PET-MAD-S 1.6 (machine-learned potential) run on La2InSn (P4/mmm) finished: formation energy from the elements = -0.72 eV atom⁻¹
HSE06+D3 run on PtN2O2 (R-3m), pressure: 3 GPa finished: calculated minimum direct energy gap = 4.103 eV